At the DD-r²SCAN level, Ni on Al's site in rhombohedral LaAlO3 (space group R-3c) (in its lowest form at each charge) (remark: rough, as the host's stress is far from linear; the supercell may bias an open shell's anisotropy; not checked against measurements) shows a lowest diagonal component of the elastic dipole tensor in its principal axes, for charge state -1 and a Fermi level at the valence band edge (positive if it swells the crystal) of 8.8 eV, a median eigenvalue of P_ij for q = -1 and E_F = E_v (positive = lattice expansion) of 10.2 eV and a P_max(q = -1, E_F = E_VBM), largest eigenvalue of the elastic dipole tensor (positive = expansion) of 10.2 eV.
According to r²SCAN on r²SCAN+rVV10 geometries, a suspended 6-cation-layer-thick TiO2 membrane cut parallel to the (101) plane of anatase (I41/amd) (2×1 cell, bare, 1 Zn_Ti + 1 V_O per 39 Å² cell, dopants in the second cation layer) (remark: the same calculation in r2SCAN+rVV10 missed its lab check) has an E_seg (vs. film center, < 0 favorable) of -0.182 eV per Zn.
At the DFT-r2SCAN level, Os on Ta's site in Ta5N6 (space group P63/mcm) (the lowest of the inequivalent sites) shows an Os Bader charge of 1.09 e, a magnetic moment on the Os atom of 0 μB, an Ω_rel of -0.4 Å³, a d_min(Os-N) of 2.15 Å and a d_min(Os-Ta) of 2.78 Å.
According to DFT-r2SCAN, an O atom (neighbours Ga at 1.85 Å (which has 4 O), Zn at 2.01 Å (4 O), Zn at 2.07 Å (5 O); 3.06 Å from the defect) at an O vacancy holding one H (charge 0; as H on metal; the missing O was bonded to 1 In, 1 Ga and 1 Zn; nearest metals Zn at 2.3 Å, Ga at 2.4 Å, In at 2.6 Å, Ga at 2.9 Å and Zn at 3.1 Å) in a-InGaZnO (In:Ga:Zn = 1:4:1) (remark: not checked against measurements; a learned potential made the glass; this form is never the stable one in HSE06) has an oxygen-17 isotropic hyperfine coupling (HFC) of -100 MHz, a principal ¹⁷O HFCC (smallest in magnitude) of -81.0 MHz, a ¹⁷O hyperfine principal value (intermediate in magnitude) of -81.0 MHz and an oxygen-17 principal hyperfine parameter A of largest magnitude of -139 MHz.
According to TASK on r²SCAN+rVV10 geometries, the TiN/o-Hf0.5Zr0.5O2/TiN stack in short circuit ((001)-oriented Pca2_1 film, N-terminated (111) electrodes) (8 cation planes thick, ordered alloy, rock-salt TiN strained to fit the film, abrupt single-domain model, polarization counted from cubic fluorite, with 1/2 O added and 1/2 H added for each outermost cation at its top interface, at the bottom electrode) (remark: the same calculation in r2SCAN+rVV10 missed its lab check; an electrode reconstructed; includes any change in the interface's bonding) has a Δφ_Bn on switching P from pointing toward the electrode to pointing away from it of -2.41 eV.
At the DFT-r2SCAN level, an O atom (neighbours Ga at 1.85 Å (which has 3 O), Ga at 1.90 Å (4 O), Ga at 1.90 Å (4 O); 1.91 Å from the defect) at an O vacancy holding one H (charge +1; as H on metal; the missing O was bonded to 3 Ga; nearest metals Ga at 1.8 Å, Ga at 1.9 Å, Ga at 2.5 Å, Zn at 3.4 Å and Zn at 3.6 Å) in amorphous Ga-Zn oxide (Ga:Zn = 1:2) (remark: such values missed their lab check; a learned potential made the glass; includes a lasting rearrangement of the glass) shows a NQCC C_Q for ¹⁷O of 5.56 MHz and an asymmetry η_Q of the quadrupole coupling tensor of 0.36.
At the DFT-HSE06 level, Re on Ge's site in α-GeSe (space group Pnma) (remark: this charge state isn't settled) shows a nearest-neighbour Re–Se distance, charge state +1 of 2.51 Å, a rhenium displacement from the lattice site in the +1 charge state of 0.92 Å, a nearest-neighbour Re–Ge distance, charge state 0 of 2.51 Å, a rhenium displacement from the lattice site in the 0 charge state of 1.01 Å, a nearest-neighbour Re–Ge distance, charge state -1 of 2.47 Å and a rhenium displacement from the lattice site in the -1 charge state of 1.00 Å.
According to DFT-r2SCAN, a Ga atom (bonded to 4 O; 3.53 Å from the defect) at an O vacancy with one H 2.7 Å away (charge -1; as H on metal; the missing O was bonded to 1 In and 2 Ga; the metals nearest to the vacant site are Ga at 0.8 Å, In at 2.3 Å, Ga at 2.8 Å, Ga at 3.2 Å and Ga at 3.5 Å) in amorphous InGaO_x (In/Ga = 1/2) (remark: such values missed their lab check; a learned potential made the glass; metals trap two of the electrons, and in HSE06 such forms are almost never as stable as charge +1) has a ⁷¹Ga quadrupole coupling C_Q (eQV_zz/h) of 15.3 MHz and an asymmetry η_Q of the quadrupole coupling tensor of 0.47.
According to DFT-r2SCAN, rock-salt AlN co-doped with 8.33 at.% Be and 8.33 at.% Sn (cation basis) (relaxed lattice parameters and positions (zero stress), one Al40Be4Sn4N48 SQS, no configurational averaging) (remark: the same calculation in r2SCAN+rVV10 missed its lab check) has an energy relative to the wurtzite phase of 406.5 meV per formula unit.
At the LAK with a full core hole on r²SCAN geometries level, a random O atom in a-InGaZnO (In:Ga:Zn = 1:3:2) (undefected) (remark: such values missed their lab check; a learned potential made the glass) shows a mean O K-edge absorption centroid energy of the 4 O atoms bonded to 1 Ga and 2 Zn (window 528–548 eV, broadening 1 eV, energy scale calibrated to the measured peak of ZnO) of 538.59 eV, a mean O K-edge absorption centroid energy of the 3 O atoms bonded to 1 Ga and 3 Zn (window 528–548 eV, broadening 1 eV, energy scale calibrated to the measured peak of ZnO) of 538.95 eV, a mean O K-edge absorption centroid energy of the 4 O atoms bonded to 2 In and 1 Ga (window 528–548 eV, broadening 1 eV, energy scale calibrated to the measured peak of ZnO) of 538.39 eV, a mean O K-edge absorption centroid energy of the 7 O atoms bonded to 1 In and 2 Ga (window 528–548 eV, broadening 1 eV, energy scale calibrated to the measured peak of ZnO) of 538.66 eV, a center of gravity of the O K-edge absorption from 528 to 548 eV (mean of the 5 sites coordinated to 1 In, 1 Ga and 1 Zn, with 1 eV broadening, energy scale calibrated to the measured ZnO peak) of 538.60 eV and a mean O K-edge absorption centroid energy of the 3 O atoms bonded to 1 In and 3 Zn (window 528–548 eV, broadening 1 eV, energy scale calibrated to the measured peak of ZnO) of 538.44 eV.
At the ωB97M-V//ωB97X-D3(BJ) level, the gas-phase oxidative addition WCp2 + HF → WHCp2F shows a κ(Eckart, 100 °C) at the highest triplet-path TS of 1.6, a κ(Eckart, 200 °C) at the highest triplet-path TS of 1.3, a κ(Eckart, 300 °C) at the highest triplet-path TS of 1.2 and a κ(Eckart, 400 °C) at the highest triplet-path TS of 1.2.
According to DFT-HSE06, a substitutional Ru impurity at the Ga site (Ru_Ga) in gallium phosphide (GaP) (global-minimum configuration found for each charge state) (remark: not checked against measurements) has a change in defect formation energy at -1.5% volumetric strain under hydrostatic deformation, charge state +1, Fermi level at the VBM of -30 meV, a change in defect formation energy at +1.5% volumetric strain under hydrostatic deformation, charge state +1, Fermi level at the VBM of 30 meV, a change in defect formation energy at -2% biaxial strain in the (001) plane, most favorable orientation, charge state +1, Fermi level at the VBM of 30 meV, a change in defect formation energy at +2% biaxial strain in the (001) plane, most favorable orientation, charge state +1, Fermi level at the VBM of 179 meV, a strain-induced shift in formation energy for the lowest-energy defect orientation, uniaxial stress along [110], -1% strain, q = +1, E_F = E_VBM of 48 meV and a strain-induced shift in formation energy for the lowest-energy defect orientation, uniaxial stress along [110], +1% strain, q = +1, E_F = E_VBM of 44 meV.
According to r²SCAN on HSE06 geometries, a substitutional P impurity at the Si site (P_Si) in tetragonal zirconium silicate (ZrSiO4) (space group I4_1/amd, tetragonal) (charge -2, spin 1/2, about C1 symmetry, nucleus: O with 1 P at 1.83 Å and 2 Zr at 2.04 to 2.09 Å, 1.83 Å from the atom with the most spin) (remark: this charge is never the stable one; the sign means little, as η is near 1) has a quadrupolar coupling constant χ of oxygen-17 of -2.92 MHz.
According to LAK on r²SCAN geometries, an O atom (bonded to 2 Ga and 1 Zn at 1.85 to 1.96 Å) in amorphous Ga-Zn oxide (Ga:Zn = 2:1) (defect-free, quenched sample 4) (remark: such values missed their lab check; a learned potential made the glass) has a NQCC C_Q for ¹⁷O of 4.73 MHz.
According to LAK with a full core hole on r²SCAN geometries, an O atom (neighbours Ga at 1.79 Å (which has 4 O), In at 2.15 Å (6 O), In at 2.16 Å (6 O); 3.67 Å from the defect) at an O vacancy (charge 0; the missing O was bonded to 1 In and 2 Zn; nearest metals In at 1.2 Å, Zn at 2.3 Å, Zn at 2.4 Å, In at 3.0 Å and Zn at 3.1 Å) in amorphous In-Ga-Zn oxide (In:Ga:Zn = 2:1:3) (1 eV broadening, energy scale calibrated to ZnO's measured peak) (remark: not checked against measurements; a learned potential made the glass; includes a lasting rearrangement of the glass) has an O K-edge XANES peak height (absolute cross section, peak 1 of 3) of 0.93 Mb, an O K-edge XAS peak cross-section (peak 2 of 3) of 0.74 Mb and a σ_peak (O K-edge XAS, peak 3 of 3) of 0.77 Mb.
At the rev-vdW-DF2 level, the reaction Ru(Me-amd)2(CO)2* → Ru(Me-amd)2(CO)* + CO* on Ru(10-15) precovered with 11.8 H per nm² (1.69 nm² cell, Me-amd: N,N'-dimethylacetamidinate) (remark: this method missed its lab check on clean surfaces' barriers; DFT didn't follow the whole path) shows a ΔE_TS relative to the clean surface (gas-phase reference for both) of 1.41 eV.
According to ωB97M-V//ωB97X-D3(BJ), the ligand redistribution GeCl3CH2CH3(g) + Zn(C2H5)2(g) → GeCl2(CH2CH3)2(g) + Zn(C2H5)Cl(g) (remark: not checked against measurements) has a Δ_rH(298 K) of -102.2 kJ/mol, a reaction free energy ΔG at 100 °C and 1 bar of -95.4 kJ/mol, a reaction free energy ΔG at 200 °C and 1 bar of -93.5 kJ/mol, a reaction free energy ΔG at 300 °C and 1 bar of -91.7 kJ/mol and a reaction free energy ΔG at 400 °C and 1 bar of -89.8 kJ/mol.
According to r²SCAN+rVV10, BCl3 on α-Al2O3(0001) chlorinated to 5.1 terminal Cl per nm², with 5.1 bridging OH per nm² (adsorbed without dissociation, 0.73/nm²) (remark: not checked against measurements) has an adsorption energy, negative when adsorption is favourable of -0.22 eV.
According to DFT-r2SCAN, an O atom (bonded to 2 Ga and 1 Zn; 3.14 Å from the defect) at an O vacancy holding one H (charge -1; as H on metal; the missing O was bonded to 2 Ga and 1 Zn; nearest metals Ga at 1.5 Å, Ga at 1.7 Å, Zn at 2.1 Å, Zn at 3.2 Å and Zn at 3.4 Å) in a-InGaZnO (In:Ga:Zn = 1:1:2) (remark: such values missed their lab check; a learned potential made the glass; metals trap two of the electrons, and in HSE06 such forms are almost never as stable as charge +1) has a NQCC C_Q for ¹⁷O of 5.01 MHz and an asymmetry η_Q of the quadrupole coupling tensor of 0.62.
According to optB88-vdW//rev-vdW-DF2, HCHO* → CH2* + O* on Cp-precovered Rh(111) (1.9 Cp/nm²) (supercell area of 1.57 nm²) (remark: not checked against measurements) has a Δ_rE for separately adsorbed species of -0.16 eV.
At the r²SCAN+rVV10 level, the reaction Al-O + HF → Al-F + H-O of one molecule with one Al-O bond in vitreous MgAl2O4 (at one 1.84 Å bond of the attacked AlO5 unit, selected for low transition-state energy, the leaving O bound to 2 Al and 1 Mg at 94° and 141° from the bond) (remark: a learned potential made the glass; other bonds change too; the attacked bond doesn't fully break) shows a ZPE correction to the reaction energy (from the gas-phase molecule and pristine glass) of 0.11 eV.
According to DFT-HSE06, a Zr–Zr defect pair (Zr_Y–Zr_Y) in cubic yttrium oxide (global-minimum configuration found for each charge state) (remark: the pair may not be bound; not checked against measurements) has an Ω_rel for q = +2 with E_F at the valence-band maximum of -13.9 Å³, a relaxation volume for q = +2, E_F at the CBM of -4.6 Å³, a lower bound over defect orientations of the formation energy change per unit tensile biaxial strain in the (001) plane, charge +2, Fermi level at VBM of 127 meV/%, a maximum dE_f/dε over defect orientations for biaxial tensile strain in the (001) plane, q = +2, E_F at the VBM of 136 meV/%, a strain sensitivity of the defect formation energy under [110] uniaxial tensile stress, signed minimum over orientations (q = +2, Fermi level at VBM) of 36 meV/% and a formation energy change per unit tensile strain under [110] uniaxial stress, highest value over orientations, q = +2, E_F at the valence band maximum of 66 meV/%.
According to PBE0-D3(BJ) on r²SCAN+rVV10 geometries, the reaction As-As + HF → As-F + H-As of one molecule with one As-As bond in vitreous As2Se3 (minimum over the sampled bonds of this type) (remark: the same calculation in r2SCAN+rVV10 missed its lab check on reaction energies; a learned potential made the glass) has an energy of the product minus that of the free molecule plus the empty glass of 0.12 eV.
According to r²SCAN+rVV10//rev-vdW-DF2, decomposition of surface-bound Ni(PF3) to Ni* and PF3* on Al-terminated NiAl (100) (remark: the same calculation in rev-vdW-DF2 missed its lab check; only an estimate, as no saddle converged) has an activation energy from the adsorbed reactant of 1.34 eV.